wurtzite ZnO (space group P63mc), Cu on Zn's site next to Li on Zn's site, charge 0, spin 1, about Cs symmetry, nucleus: Cu with 4 O at 1.85 to 1.92 Å, part of the defect and with the most spin by HSE (remark: transition-metal guests' couplings missed their lab check; much of the isotropic part may be the PAW potential's error; the orbital term is left out, and may be large) => principal ⁶³Cu hyperfine value (smallest in size) -213 MHz, principal ⁶³Cu hyperfine value (middle in size) -254 MHz, principal ⁶³Cu hyperfine value (largest in size) -360 MHz, core-polarization part of the isotropic ⁶³Cu hyperfine coupling -149 MHz